DFT results

Formula & Space group & Case & Functional & Remark & Result \\
\hline
Mg3Nb2 & R-3m & - & HSE06 hybrid DFT & without LO-TO splitting & highest optical phonon frequency at Γ 260 cm⁻¹ \\
CaCd3O4 & Pmmm & - & MACE-MPA-0 (machine-learned potential) & - & volume per atom 13.7 A^3/atom \\
tetragonal KTaAs$_2$ & I$\bar{4}$2d, tetragonal & (001) in-plane biaxial strain of +1.6% & GW (G₀W₀@HSE06) & - & calculated energy band gap 1.19 eV \\
trigonal CaLaZnCu & P3m1, trigonal & - & PET-OMat-S (machine-learned potential) & - & volume per atom 26.5 A^3/atom \\
rhombohedral Lu$_2$TeS & R3m, rhombohedral & - & HISS & doubtful: the average over energy may be far from the value at the Fermi level itself, and can even change the other way & average DOS within approximately ±0.2 eV of the Fermi level 0.135 states/eV per atom \\
EuOH & R-3m & -3% biaxial strain in the (0001) plane & r²SCANh & - & maximum site-projected spin moment 6.007 μB; ΔE vs. the undeformed cell 20.21 meV per atom; mean biaxial stress (tension positive) -8.383 GPa \\
IrRhCdIn & F-43m & - & LDA+SOC & - & formation energy per atom -0.12 eV per atom \\
GaAlS2Se & Cm & - & DFT (PBEsol) & - & formation energy per atom -0.80 eV per atom \\
trigonal ZrTi$_2$SSe$_5$ & P3m1, trigonal & - & DFT (PBEsol) & - & average DOS within approximately ±0.2 eV of the Fermi level 0.255 states/eV per atom \\
tetragonal Nb$_2$IrPt$_5$ & I4/mmm, tetragonal & -3% [100] uniaxial strain & r2SCAN meta-GGA & - & volume per atom 15.3 A^3/atom \\
orthorhombic AgCu$_5$ & Pmmm, orthorhombic & - & DFT (PBEsol) & without LO-TO splitting & highest optical phonon frequency at Γ 247 cm⁻¹ \\
rhombohedral GeSi$_3$ & R$\bar{3}$, rhombohedral & (0001) in-plane biaxial strain of -0.5% & vdW-DF-C09 & - & average DOS within approximately ±0.2 eV of the Fermi level 0.098 states/eV per atom \\
SrCaCdS3 & C2/c & on the lattice of SrCaMgS3 & r2SCAN meta-GGA & - & calculated energy band gap 2.83 eV \\
Nb4Mo & I4/m & +1% biaxial strain in the (001) plane, other dimensions held & HSEsol & - & calculated energy band gap 0.00 eV \\
rhombohedral Sc$_4$In$_2$YN$_7$ & R3m, rhombohedral & - & BEEF-vdW & - & average electron effective mass 0.51 mₑ \\
AlGa3Sb3As & Pm & - & r2SCAN meta-GGA & - & formation energy per atom -0.27 eV per atom \\
Ge2Sn3S7Se3 & P3m1 & on the lattice of Ti2Sn3S7Se3 & r²SCAN+D3(BJ) & without LO-TO splitting & highest optical phonon frequency at Γ 372 cm⁻¹ \\
rhombohedral RbInC$_2$O$_6$ & R$\bar{3}$, rhombohedral & - & r2SCAN meta-GGA & doubtful & harmonic mean of the directional hole effective masses 3.732 mₑ \\
rhombohedral Ba$_2$AuAs & R$\bar{3}$m, rhombohedral & - & DFT-LDA & - & total energy with respect to the Fm$\bar{3}$m structure 106.7 meV per atom \\
La2In2Se5S & Cm & - & r²SCAN+D3(BJ) & - & softest optical mode frequency at q = 0 (negative if unstable) 32.60 cm⁻¹ \\
cubic InNiSn & F$\bar{4}$3m, cubic & - & PET-OMat-S (machine-learned potential) & - & formation energy per atom -0.19 eV per atom \\
CoAgCu3 & R3m & - & HSE03 & - & calculated energy band gap 0.00 eV \\
Ag2InGaSSe3 & P1 & - & DFT-LDA & - & volume per atom 24.3 A^3/atom \\
Cu6TeSe6 & R-3m & - & DFT (PBEsol) & - & softest optical mode frequency at q = 0 (negative if unstable) 44.71 cm⁻¹ \\